DFT results

r²SCAN+U run on Cr₄Sn₃Ge(PO₄)₈ (Cm) finished: largest atomic moment = 3.10 μB, magnetisation = 0.00 T, lead of parallel spins over the best other order = -2 meV per magnetic atom